Calculated properties

We ran rev-vdW-DF2 on AlI2 adsorbed on IrAl(110) exposing both Al and Ir atoms (remark: this method missed its lab check; some starts fell apart, so it may be short-lived) and found that its formation energy with Al(s), HI(g) and H2(g) as reference states is -4.20 eV. When fluorine substituting for oxygen in amorphous InGaZnO4 with a low density of 5.53 g/cm³ (O site with d(O–Zn) = 1.96 Å and d(O–In) = 2.05, 2.07 Å in the defect-free cell, ε_F at CBM, μ = ½E(F2) and ½E(O2)) is calculated with DD-PBE0 (remark: a learned potential made the glass; not checked against measurements; one site in one model; the ion has left its site, so it's more like an interstitial near a neutral vacancy), the E_f (q = -1) is -1.14 eV. We ran RPBE//rev-vdW-DF2 on Mo(NH)Cl/β-Mo2N(001) (mixed Mo/N termination) (remark: the same calculation in rev-vdW-DF2 missed its lab check) and found that its formation energy relative to Mo(s), HCl(g), NH3(g) and H2(g) is -0.84 eV. When adsorbed cyclo-C(CH2CH3)CH2CH2CHCH on the (211) surface of rhodium is calculated with RPBE//rev-vdW-DF2 (remark: the same calculation in rev-vdW-DF2 missed its lab check), the formation energy (reference species: CH4(g), H2(g)) is 6.58 eV. When Ir(CO)3 adsorbed on the Ir(111) surface is calculated with rev-vdW-DF2 (remark: this method missed its lab check), the formation energy relative to Ir(s), CH4(g), H2O(g) and H2(g) is 3.76 eV. We ran r2SCAN+rVV10//rev-vdW-DF2 on CHNH2 adsorbed on Ni-terminated δ-Ni2Si(100) (axes b < a < c) (remark: the same calculation in rev-vdW-DF2 missed its lab check) and found that its formation energy relative to CH4(g), NH3(g) and H2(g) is 1.11 eV. When CH3C(CH)CH2 adsorbed on N/Ti-terminated TiN(100) is calculated with RPBE//rev-vdW-DF2 (remark: the same calculation in rev-vdW-DF2 missed its lab check), the formation energy (reference species: CH4(g), H2(g)) is 5.45 eV. When O_i defect in amorphous In-Ga-Zn oxide, cation ratio In:Ga:Zn = 10:1:1 (site relaxing to a peroxide at q = 0, d(O–In) = 2.18, 2.26 Å on the first O and 2.16, 2.22 Å on the second, E_F = E_CBM, μ_O = ½E(O2)) is calculated with HISS (remark: a learned potential made the glass; not checked against measurements, and a related check on crystals missed; a single hole may be bound too weakly; one site in one model), the E_f (q = -1) is 0.50 eV. We ran rev-vdW-DF2 on Ti(CH3C(CH2)CH3)I3 adsorbed on Al-terminated γ-TiAl(110) (remark: this method missed its lab check; some starts fell apart, so it may be short-lived) and found that its formation energy relative to Ti(s), CH4(g), HI(g) and H2(g) is -2.44 eV. We ran rev-vdW-DF2 on Mo((CH3)3CN)2(CH3NCH2)(N(CH3)2) adsorbed on Si-terminated Mo5Si3(110) (remark: this method missed its lab check) and found that its formation energy relative to Mo(s), CH4(g), NH3(g) and H2(g) is 8.71 eV. When Sc(cyclo[C(CH2)CHCHCHCH]) adsorbed on Sc/Si-terminated ScSi(010) (axes c < a < b) is calculated with r2SCAN+rVV10//rev-vdW-DF2 (remark: the same calculation in rev-vdW-DF2 missed its lab check; the program warned about an electronic state), the formation energy with Sc(s), CH4(g) and H2(g) as reference states is 5.67 eV. When N-precovered Mo(321) (10.8 N per nm²) with adsorbed Mo(CO) (simulation cell of 1.11 nm² in the surface plane) is calculated with RPBE//rev-vdW-DF2 (remark: the same calculation in rev-vdW-DF2 missed its lab check on clean surfaces; the surface itself rearranges; the layer has a lower arrangement that the search missed; the search may have missed a lower arrangement of the layer), the formation energy relative to Mo(s), CH4(g), H2O(g) and H2(g) is 1.32 eV and the shift in adsorption energy vs. the clean surface (positive if weaker) is -0.23 eV. When TiH(N(CH3)2)2Cl adsorbed on Al-terminated Al3Ti(110) is calculated with rev-vdW-DF2 (remark: this method missed its lab check), the ΔE_form, energy zero set by solid Ti and CH4, NH3, HCl and H2 gases is -0.98 eV. When a peroxide defect (q = +2) formed by hole self-trapping in amorphous In-Ga oxide with In:Ga = 1:1 (localized within a few Å of an O site at the valence band maximum, originally coordinated by one Ga (1.85 Å) and two In (2.02, 2.22 Å), Fermi level at the CBM, referenced to the defect-free film) is calculated with r2SCAN (remark: a learned potential made the glass; not checked against measurements, and a related check on crystals missed; one site in one model), the E_f (q = +2) is 2.60 eV. We ran r2SCAN+rVV10//rev-vdW-DF2 on C2H5 adsorbed on Al-terminated Al3Ta(110) (remark: the same calculation in rev-vdW-DF2 missed its lab check) and found that its formation energy (reference species: CH4(g), H2(g)) is 1.18 eV. We ran r2SCAN on interstitial hydrogen near the interface between amorphous SiO2 and the underlying amorphous InGaZnO4 (depth of 1.9 Å in amorphous InGaZnO4 from interface 2, 1 O neighbor(s) in charge state +1, 1 Zn neighbor(s) in charge state -1, E_F = E_VBM of a-InGaZnO4, referenced to molecular H2) (remark: one site in one model; not checked against measurements) and found that its E_f (q = +1) is -2.13 eV and its E_f (q = -1) is 2.66 eV. When one N atom replacing one O atom in amorphous In-Ga-Zn oxide (In:Ga:Zn atomic ratio 3:2:1) (O site with bonds to Ga (1.86, 1.95 Å) and In (2.15 Å) before defect formation, ε_F at the CBM, μ = ½E(N2) and ½E(O2)) is calculated with HSE06 (remark: a learned potential made the glass; not checked against measurements, and a related check on crystals missed; one site in one model), the E_f (q = +1) is 5.08 eV and the E_f (q = -1) is 3.84 eV. We ran optB86b-vdW on r2SCAN geometries on a V(Si)⁰ center in cubic CoSi2 (Fm-3m) (remark: not checked against measurements) and found that its formation energy relative to bulk Si is 2.21 eV. We ran DD-PBE0 on the F dopant at the O site of amorphous In-Ga-O with cation ratio In:Ga = 3:1 (O site with bonds to Ga (1.84, 1.88 Å) and In (2.18 Å) before defect formation, ε_F at the CBM, μ = ½E(F2) and ½E(O2)) (remark: a learned potential made the glass; not checked against measurements; one site in one model) and found that its E_f (q = +1) is -0.16 eV and its E_f (q = -1) is 0.96 eV. When CNH adsorbed on Ru(10-15) is calculated with rev-vdW-DF2 (remark: this method missed its lab check), the formation energy relative to CH4(g), NH3(g) and H2(g) is 0.30 eV. We ran optB86b-vdW on r2SCAN geometries on a neutral C vacancy in HfC (Fm-3m) (rich limits set by the pure elements or spontaneous vacancies, ignoring other compounds) (remark: not checked against measurements) and found that its E_f (Hf-rich) is 0.00 eV and its E_f (C-rich) is 1.42 eV. When Cp adsorbed on Al/Rh-terminated RhAl(110) is calculated with RPBE//rev-vdW-DF2 (remark: the same calculation in rev-vdW-DF2 missed its lab check), the formation energy (reference species: CH4(g), H2(g)) is 6.52 eV. When adsorbed atomic N on Si-terminated NiSi2(111) is calculated with r2SCAN+rVV10//rev-vdW-DF2 (remark: the same calculation in rev-vdW-DF2 missed its lab check), the formation energy (reference species: NH3(g), H2(g)) is 1.75 eV. When NH2 adsorbed on NiSi(111) exposing both Ni and Si atoms is calculated with optB88-vdW//rev-vdW-DF2 (remark: the same calculation in rev-vdW-DF2 missed its lab check), the formation energy (reference species: NH3(g), H2(g)) is -1.08 eV. We ran optB88-vdW//rev-vdW-DF2 on surface-bound PtCl2(CO) on PtSi (011) in the b < a < c axis setting, Si-terminated (remark: the same calculation in rev-vdW-DF2 missed its lab check) and found that its ΔE_form, energy zero set by solid Pt and CH4, H2O, HCl and H2 gases is -0.19 eV. We ran RPBE on r2SCAN geometries on a V(Ti)⁰ center in tetragonal Ti2CN (I41/amd) (ordered alloy) (remark: not checked against measurements) and found that its formation energy relative to bulk Ti is 5.20 eV. When CH3NH adsorbate on RuAl(100), Al-terminated is calculated with optB88-vdW//rev-vdW-DF2 (remark: the same calculation in rev-vdW-DF2 missed its lab check), the formation energy relative to CH4(g), NH3(g) and H2(g) is -0.25 eV. When surface-bound CHCHCH on IrSi (011) in the b < a < c axis setting, Si-terminated is calculated with rev-vdW-DF2 (remark: this method missed its lab check), the formation energy (reference species: CH4(g), H2(g)) is 2.91 eV. When SiN(CH3)2/t-MoSi2(112) (Si-terminated) is calculated with rev-vdW-DF2 (remark: this method missed its lab check; some starts fell apart, so it may be short-lived), the formation energy with CH4(g), NH3(g), SiH4(g) and H2(g) as reference species is 0.89 eV. When the F dopant at the O site of amorphous In-Ga-O with cation ratio In:Ga = 1:2 (at an O site with original Ga–O bond lengths of 1.88, 1.91 and 1.95 Å, E_F at the CBM, referenced to ½F2 and ½O2) is calculated with DD-PBE0 (remark: a learned potential made the glass; not checked against measurements; one site in one model), the E_f (q = +1) is -0.02 eV and the E_f (q = -1) is 0.76 eV. We ran r2SCAN on one added water molecule (whole or as two hydroxyls) in amorphous In-Zn oxide (In:Zn = 1:3) (mean over sites beside voids, Fermi level at the conduction band minimum, against water vapour) (remark: a learned potential made the glass; not checked against measurements, and a related check on crystals missed; without dispersion; the sites that gave a value needn't be typical) and found that its formation energy (charge 0, as a whole molecule) is -0.54 eV. When Al(CH3)Cl adsorbed on Al3Sc(111) exposing both Al and Sc atoms is calculated with RPBE//rev-vdW-DF2 (remark: the same calculation in rev-vdW-DF2 missed its lab check), the formation energy relative to Al(s), CH4(g), HCl(g) and H2(g) is -1.11 eV.